FeGeNi2O6 (R3) | MS1 | electronic DOS in a window of about ±0.4 eV centered on the Fermi energy: 0.235 states/eV per atom | spin polarisation near the Fermi level: 96.71 % | largest on-site spin moment: 4.119 Bohr magnetons
CoFe2Pt9 (P4/mmm) | PBEsol (remark: not the ground state) | electronic DOS in a window of about ±0.4 eV centered on the Fermi energy: 1.150 states/eV per atom | spin polarisation near the Fermi level: -39.09 % | largest on-site spin moment: 3.228 Bohr magnetons
AuSb3Sn4 (Pmn2_1) | r2SCAN | electronic DOS in a window of about ±0.4 eV centered on the Fermi energy: 0.155 states/eV per atom
Nb3W3Mo2 (Immm), neutral Nb-on-W antisite (next to 4 Mo, 2 Nb and 2 W), 32-atom cell | PBEsol | electronic DOS in a window of about ±0.4 eV centered on the Fermi energy: 0.543 states/eV per atom
NbS6Se2Sn2V (Cm) | PBEsol | electronic DOS in a window of about ±0.4 eV centered on the Fermi energy: 0.440 states/eV per atom | spin polarisation near the Fermi level: 20.09 % | largest on-site spin moment: 0.879 Bohr magnetons | E_mix (ref. VSnS3Se and NbSnS3Se, both Ima2): 1.864 meV atom⁻¹
ordered Hf0.25Ti0.75As0.5P0.5 (P3m1) | r2SCAN+SOC | electronic DOS in a window of about ±0.4 eV centered on the Fermi energy: 0.378 states/eV per atom
NbW3S6Te2 (Cm), neutral S vacancy (site 3 of 6), 24-atom cell | HSE06+D3(BJ) (remark: doubtful: the average over energy may be far from the value at the Fermi level itself, and can even change the other way) | electronic DOS in a window of about ±0.4 eV centered on the Fermi energy: 0.097 states/eV per atom
CoNi3Cu4 (P4mm) | r2SCAN+rVV10 | electronic DOS in a window of about ±0.4 eV centered on the Fermi energy: 0.649 states/eV per atom | spin polarisation near the Fermi level: -53.18 % | largest on-site spin moment: 2.008 Bohr magnetons
Sc2GeS (R-3m), N substituting for S, 1 in 7 | PBEsol | electronic DOS in a window of about ±0.4 eV centered on the Fermi energy: 0.436 states/eV per atom
CuAl2-type Ta2Ni (I4/mcm), Ge substituting for Ni, 25% Ge | r2SCAN+SOC | electronic DOS in a window of about ±0.4 eV centered on the Fermi energy: 0.737 states/eV per atom
ZrCu7Al5 (Cm), Cd substituting for Al (next to 5 Al, 8 Cu and 1 Zr), 1 in 10 | r2SCAN | electronic DOS in a window of about ±0.4 eV centered on the Fermi energy: 0.290 states/eV per atom
Al3Ru4W (I4/mmm), neutral missing Al atom (site 2 of 2), 32-atom supercell | r2SCAN | electronic DOS in a window of about ±0.4 eV centered on the Fermi energy: 0.522 states/eV per atom